Simulation summary

cubic Ti [No. 225], (001) facet, 8.2 Å film by DFT (PBE) -> mean distance to the closest neighbouring atom 2.757 Å, slab thickness between the outermost nuclei 6.212 Å, minimum atomic pair distance r_min 2.757 Å
monoclinic SnGeSb2Te5 [No. 8], (010) facet, 6.1 Å film by DFT (PBEsol) -> mean distance to the closest neighbouring atom 2.777 Å, slab thickness between the outermost nuclei 3.754 Å, minimum atomic pair distance r_min 2.720 Å
rhombohedral ordered Ga0.5Al0.5As0.5Sb0.5 [No. 160], (11-20) facet, 8.4 Å film by DFT (PBE) -> mean distance to the closest neighbouring atom 2.525 Å, slab thickness between the outermost nuclei 7.279 Å, minimum atomic pair distance r_min 2.471 Å
rhombohedral SnPbSSe [No. 160], (11-20) facet, 8.5 Å film by DFT (PBE) -> mean distance to the closest neighbouring atom 2.717 Å, slab thickness between the outermost nuclei 6.651 Å, minimum atomic pair distance r_min 2.638 Å
WRuO4 [Cmmm], (100) surface, 6.8 Å film by DFT (PBEsol) -> mean distance to the closest neighbouring atom 1.897 Å, slab thickness between the outermost nuclei 6.698 Å, minimum atomic pair distance r_min 1.795 Å
orthorhombic ordered Zr0.5Ti0.5Si2 [No. 38], (010) facet, 7.2 Å film by DFT (PBEsol) -> mean distance to the closest neighbouring atom 2.490 Å, slab thickness between the outermost nuclei 5.934 Å, minimum atomic pair distance r_min 2.376 Å
tetragonal ScCsF4 [No. 119], (100) facet, 8.1 Å film by DFT (PBEsol) -> mean distance to the closest neighbouring atom 2.108 Å, slab thickness between the outermost nuclei 6.970 Å, minimum atomic pair distance r_min 1.939 Å
orthorhombic SiCO4 [No. 20], (110) facet, 13.5 Å film by DFT (PBE) -> mean distance to the closest neighbouring atom 1.400 Å, slab thickness between the outermost nuclei 14.34 Å, minimum atomic pair distance r_min 1.194 Å
hexagonal Ag3Pd [No. 187], (11-20) facet, 7.1 Å film by DFT (PBEsol) -> mean distance to the closest neighbouring atom 2.727 Å, slab thickness between the outermost nuclei 5.598 Å, minimum atomic pair distance r_min 2.607 Å
B2 FeCo, (110) facet, 8.0 Å film by DFT (PBE) -> mean distance to the closest neighbouring atom 2.425 Å, slab thickness between the outermost nuclei 6.101 Å, minimum atomic pair distance r_min 2.378 Å
SrAg2AlSb [I4mm], (100) surface, 8.9 Å film by DFT-LDA -> mean distance to the closest neighbouring atom 2.687 Å, slab thickness between the outermost nuclei 7.061 Å, minimum atomic pair distance r_min 2.497 Å
trigonal AlCuNi [No. 156], (11-20) facet, 8.0 Å film by DFT (PBEsol) -> mean distance to the closest neighbouring atom 2.395 Å, slab thickness between the outermost nuclei 7.048 Å, minimum atomic pair distance r_min 2.310 Å
ordered W0.5Mo0.5Se1.5Te0.25S0.25, freestanding sheet by DFT (PBEsol) -> mean distance to the closest neighbouring atom 2.490 Å, geometric thickness (center to center of the outermost atoms) 3.614 Å, unit-cell edge length a 6.547 Å, unit-cell parameter b 11.36 Å, average distance between Te and its 3 nearest neighbours 2.707 Å, average distance between S and its 3 nearest neighbours 2.390 Å
orthorhombic ZnSn3O4 [No. 25], freestanding sheet, 2 layers by PBE+D3(BJ) -> mean distance to the closest neighbouring atom 2.119 Å, geometric thickness (center to center of the outermost atoms) 7.153 Å, average layer-to-layer distance 4.788 Å
WC-type CrC [P-6m2], (11-20) surface, 8.0 Å film by DFT (PBEsol) (remark: doubtful) -> mean distance to the closest neighbouring atom 1.958 Å, slab thickness between the outermost nuclei 6.515 Å, minimum atomic pair distance r_min 1.871 Å
monoclinic GaAlSc4N6 [No. 12], (010) facet, 13.8 Å film by r2SCAN meta-GGA -> mean distance to the closest neighbouring atom 2.102 Å, slab thickness between the outermost nuclei 12.04 Å, minimum atomic pair distance r_min 1.984 Å
delta1-MoN, (11-20) facet, 7.2 Å film by DFT (PBE) -> mean distance to the closest neighbouring atom 2.119 Å, slab thickness between the outermost nuclei 5.607 Å, minimum atomic pair distance r_min 2.066 Å
HgCd [R-3m], (11-20) surface, 14.2 Å film by DFT (PBE) -> mean distance to the closest neighbouring atom 3.049 Å, slab thickness between the outermost nuclei 12.90 Å, minimum atomic pair distance r_min 3.014 Å
AuCu3-type Sn3Y [No. 221], (111) facet, 10.7 Å film by DFT (PBEsol) -> mean distance to the closest neighbouring atom 3.143 Å, slab thickness between the outermost nuclei 8.144 Å, minimum atomic pair distance r_min 3.082 Å
2H-WSSe, freestanding sheet, 1 layer by r2SCAN+D3(BJ) -> mean distance to the closest neighbouring atom 2.451 Å, geometric thickness (center to center of the outermost atoms) 3.228 Å, unit-cell edge length a 3.236 Å
β-MgCl2 [P-3m1], sheet, 4 layers by rev-vdW-DF2 -> mean distance to the closest neighbouring atom 2.507 Å, geometric thickness (center to center of the outermost atoms) 20.27 Å, average layer-to-layer distance 5.838 Å
orthorhombic ReMoS2Te2 [No. 44], (110) facet, 15.3 Å film by DFT (PBE) -> mean distance to the closest neighbouring atom 2.486 Å, slab thickness between the outermost nuclei 14.57 Å, minimum atomic pair distance r_min 2.293 Å
monoclinic Sn3S2Se4 [No. 8], freestanding sheet, 2 layers by PBE+D3(BJ) -> mean distance to the closest neighbouring atom 2.651 Å, geometric thickness (center to center of the outermost atoms) 9.209 Å, average layer-to-layer distance 5.971 Å
monoclinic Mo6Li2P3Cl3 [No. 6], freestanding sheet, 2 layers by PBE+D3(BJ) -> mean distance to the closest neighbouring atom 2.504 Å, geometric thickness (center to center of the outermost atoms) 12.84 Å, average layer-to-layer distance 7.012 Å
rhombohedral InAgS2 [No. 166], (11-20) facet, 7.6 Å film by DFT (PBE) -> mean distance to the closest neighbouring atom 2.369 Å, slab thickness between the outermost nuclei 9.950 Å, minimum atomic pair distance r_min 2.331 Å
θ-Al2O3 [C2/m], (110) surface, 8.6 Å film by DFT (PBE) -> mean distance to the closest neighbouring atom 1.771 Å, slab thickness between the outermost nuclei 7.899 Å, minimum atomic pair distance r_min 1.730 Å
Ti3Sn [Cmcm], (001) surface, 7.0 Å film by DFT (PBEsol) -> mean distance to the closest neighbouring atom 2.782 Å, slab thickness between the outermost nuclei 5.186 Å, minimum atomic pair distance r_min 2.718 Å
SnGe2Se2Te [P3m1], (11-20) surface, 4.1 Å film by DFT (PBE) -> mean distance to the closest neighbouring atom 2.674 Å, slab thickness between the outermost nuclei 2.037 Å, minimum atomic pair distance r_min 2.615 Å
rhombohedral ordered Ga0.6Al0.4Sb [No. 160], (11-20) facet, 4.4 Å film by DFT (PBE) -> mean distance to the closest neighbouring atom 2.645 Å, slab thickness between the outermost nuclei 2.806 Å, minimum atomic pair distance r_min 2.642 Å
TaW [Cmmm], (100) surface, 11.2 Å film by DFT (PBEsol) -> mean distance to the closest neighbouring atom 2.696 Å, slab thickness between the outermost nuclei 9.497 Å, minimum atomic pair distance r_min 2.624 Å
tetragonal CrTiN2 [No. 123], (110) facet, 6.3 Å film by DFT (PBE) -> mean distance to the closest neighbouring atom 2.065 Å, slab thickness between the outermost nuclei 4.275 Å, minimum atomic pair distance r_min 1.985 Å
monoclinic CuF2, (001) facet, 11.7 Å film by DFT (PBE) -> mean distance to the closest neighbouring atom 1.899 Å, slab thickness between the outermost nuclei 11.41 Å, minimum atomic pair distance r_min 1.887 Å